DFT results

La4Mn3FeSi4 [Pmm2], biaxially strained by +3% in the (001) plane | PBEsol | lattice constant a 4.155 Å | lattice constant b 8.267 Å | lattice constant c 6.952 Å | density 6.180 g/cm³ | mean distance to the nearest neighbour 2.570 Å | shortest distance from La to its first shell of neighbours 2.980 Å
Sc3Mn2Sb3 [P6_3/mcm] | PBE | energy of formation -0.46 eV per atom
B2NAs [R3m], lattice parameters set to B2NP values | rSCAN | density of states within about 0.2 eV of the Fermi level 0.051 states/eV per atom
α-quartz GeO2 [P3121] | r2SCAN (remark: doubtful: it includes the strain energy of another functional's geometry) | energy relative to the P6222 structure -84.54 meV/atom
TlFeSiO4 [P2_13] | PBE+U | volume 18.2 Å³ per atom
MgZn3O4 [Cm], under uniaxial strain of +2% in the [001] direction | rigid-ion Morse (force field) | energy relative to the unstrained cell 1.410 meV/atom | uniaxial stress, positive in tension 1.955 GPa
CuAu-ordered Ga2SbAs [P-4m2] | PET-OMat-S (machine-learned potential) | lowest optical phonon at the zone centre (negative if imaginary) 64.21 cm⁻¹
Fe3Co5B4 [Amm2] | PBE | volume 8.8 Å³ per atom
W2S3Se, two-dimensional crystal | TPSS (remark: doubtful) | electron affinity 3.48 eV
Ti2N2O [Cmc21], -1% biaxial strain in the (100) plane | PBEsol (remark: doubtful) | hole mass (harmonic mean over directions) 1.953 m_e
MgNi2O4 [I41/amd] | PBE+U | energy of formation -1.59 eV per atom
CaAgZn2 [Fm-3m] | MACE-MPA-0 (machine-learned potential) | lowest optical phonon at the zone centre (negative if imaginary) 79.93 cm⁻¹